DFT results

| formula | symmetry | system | method | remark | result |
|---|---|---|---|---|---|
| N7 Nb1 Zr6 | R-3m, #166 | -1.5% biaxial strain in the (0001) plane | AM05 | - | mean density of states in a window of roughly ±0.4 eV centred on EF 0.320 states/eV per atom |
| Cr3 Mn1 Si4 | R3, #146 | - | MACE-MPA-0 (machine-learned potential) | - | formation energy per atom -0.36 eV per atom |
| O5 Sb1 Ta1 | I4mm, #107 | at 7.5 GPa | PBE | doubtful | directionally averaged hole effective mass (harmonic mean) 1.549 m₀ |
| Mo1 Re1 Se4 | P-6m2, #187 | - | LDA | doubtful: it includes the strain energy of another functional's geometry | formation energy per atom -0.34 eV per atom |
| CuAlO2 | P4/mmm | - | LDA | - | mean density of states in a window of roughly ±0.2 eV centred on EF 0.248 states/eV per atom; ⟨vF⟩ 1.818 10⁵ m/s |
| CoCu | P63/mmc | +1.6% uniaxial strain along [1-100] | PBEsol | - | cell volume per atom 10.9 Å3/atom |
| Pt1 S2 | - | sheet, +2% biaxial strain in its plane | PET-OMAD-S (machine-learned potential) | - | strain energy per atom 8.132 meV/atom; mean in-plane 2D stress (positive = tensile) 1.741 N/m |
| C2 Mo1 Zr1 | R-3m, #166 | - | SCAN | doubtful: it includes the strain energy of another functional's geometry | formation energy per atom -0.50 eV per atom |